Task: estimate the DFT-r2SCAN result for YCu₂ScS₄ [Pm].
Answer: volume per atom 19.2 A^3/atom

Q: What does DFT-r2SCAN give for TlSbO₃ [P2₁3]?
A: The magnetic moment per atom is 0.00 μ_B/atom.

Q: What does r2SCAN+rVV10 give for Ba12Ga3AlTe2O24 [Amm2]?
A: The magnetic moment per atom is 0.00 μ_B/atom.

Q: What does DFT-r2SCAN give for Cs2TeBr2F4 [P-1]?
A: The E_form is -2.19 eV/atom.